r²SCAN ΔSCF on r²SCAN+rVV10 geometries predicts that an N atom (bonded to 3 Si) of intact adsorbed trisilylamine on fluorinated monoclinic HfO2(-111), with 18.3 F per nm² (coverage 0.76 per nm²) (remark: not checked against measurements; the surface is metastable, as it has a lower form; a bond of the surface opens) has a shift in N 1s core ionisation energy relative to nitrogen attached to 3 Si in SiH3(NSi2H6) gas of -0.16 eV, an initial-state N 1s chemical shift referenced to N bonded to 3 Si atoms in the free SiH3(NSi2H6) molecule of 0.83 eV and a core-hole screening part of the N 1s CLS relative to N coordinated to 3 Si in an isolated SiH3(NSi2H6) molecule of -0.99 eV.

r²SCAN+rVV10 predicts that a 6-atom Bi nanocluster on a single-layer 1T-SnS2 nanosheet (lowest total energy among the structures sampled, no cluster-surface reaction) (remark: this method missed its lab check; the intact adatom is only metastable) has an energy released per atom when isolated adatoms aggregate into the cluster (positive if exothermic) of 1.48 eV and a dissociation energy for loss of one atom as an isolated adatom of 1.30 eV.

r²SCAN with semicore states predicts that an O atom (bonded to 1 Ga and 2 Zn at 1.81 to 1.93 Å) (the lower in coupling of 2 such) in amorphous ternary oxide containing gallium and zinc in a mole ratio of 1 to 2 (melt-quench model no. 7, without defects) (remark: such values missed their lab check; a learned potential made the glass) has a ¹⁷O quadrupole coupling C_Q (eQV_zz/h) of 3.68 MHz.

r²SCAN-D4//ωB97X-D3(BJ) predicts that the gas-phase addition reaction of WO2Cl2 with HCOOH giving WO(HCOO)(OH)Cl2 (remark: not checked against measurements; part of the path wasn't followed, so the barrier may be higher) has a ΔHTS (298 K, singlet, step 1 of 2, vs. separated reactants) of -43.2 kJ/mol.

r²SCAN gives K on Ru's site in Ru2Al3 (I4/mmm) a Bader charge on K of 0.44 e, a local magnetic moment on K of 0.04 μB, a defect relaxation volume of 17.4 Å³, a nearest K–Ru separation of 2.75 Å and a nearest K–Al separation of 2.76 Å.

DD-PBE0 on HSE06 geometries predicts that a N–Sc defect pair (N(O)–Sc(Zr)) in monoclinic ZrO2 (charge -1, spin 1/2, on the O site with 4 Zr at a mean 2.21 Å, about C1 symmetry, nucleus: Zr with 6 O at 2.09 to 2.25 Å and 1 N at 2.21 Å, 2.21 Å from the atom with the most spin) (remark: this charge is never the stable one; the sign means little, as η is near 1) has a ⁹¹Zr nuclear quadrupole coupling constant (NQCC) of -24.7 MHz.

RPBE//rev-vdW-DF2 gives the surface reaction (CH3)3CNH2* → CH3C(CH2)(CH3)NH2* + H* on the (0001) face of ruthenium at an initial methylcyclopentadienyl (MeCp) coverage of 1.9 nm⁻² (A = 1.59 nm²) (remark: the reactant is unbound in this method, so this means little) an activation barrier relative to the adsorbed reactant of 1.08 eV.

r²SCAN on HSE06 geometries predicts that a Hf dopant on a Ga site (Hf(Ga)) in zincblende GaP (No. 216) (charge 0, spin 1/2, about D2 symmetry, nucleus: Ga with 4 P at 2.35 to 2.36 Å, 3.9 Å from the atom with the most spin, mean of 4 alike, the lower in isotropic coupling's size of 2 such) has a net spin within the atom's Voronoi cell of 0.006 electrons.

r²SCAN gives fcc Ir symmetric tilt Σ5 (310)/[001] GB with Nb solute (solute swapped for an Ir atom 2.9 Å from the plane of the boundary, one per 0.94 nm² of boundary area) (remark: this method missed its lab check) an energy change on moving the solute from a substitutional site in bulk Ir to the segregation site of 0.11 eV.

HSE06//r²SCAN+rVV10 gives H-terminated Ge(100)-(2×1), one H per dimer atom, after substituting Cl for 3.1 H per nm² (cell area 1.28 nm²) (remark: r2SCAN+rVV10 missed its lab check on level shifts) a HOMO level of the slab's upper half relative to vacuum of -6.16 eV and an E_LUMO − E_vac for the upper half of the slab of -4.38 eV.

r²SCAN on HSE06 geometries predicts that a N–Y defect pair (N(O)–Y(Hf)) in ordered Hf0.5Zr0.5O2 (No. 7) (polar orthorhombic phase, Hf and Zr in alternate (001) planes, charge +3, spin 1/2, on the O site with 2 Hf and 1 Zr at a mean 2.11 Å, about C1 symmetry, nucleus: O with 2 Zr at 2.02 to 2.20 Å and 1 Hf at 2.13 Å, 3.25 Å from the atom with the most spin) has a ¹⁷O CQ of 1.42 MHz and a net spin within the atom's Voronoi cell of 0.010 electrons.

PBE0-D3(BJ)//ωB97X-D3(BJ) gives gaseous Hf(NMe2)3(O2CH) (name: tris(dimethylamido)(formato)hafnium) (remark: not checked against measurements; the ion is at best metastable) an EA (adiabatic) of -0.10 eV and a vertical photodetachment energy of the anion of 1.58 eV.